First-principles data

| formula | space group | system | method | remark | machine-learned force field (MLFF) energy of side-by-side CH4 dissociation products at MLFF-optimized geometries [eV] |
|---|---|---|---|---|---|
| La2NiN | Cmcm, No. 63 | (010) surface | PET-MAD, on structures that it relaxed and DFT didn't | on the LaN side of (010), nearest to La and N | -0.03 |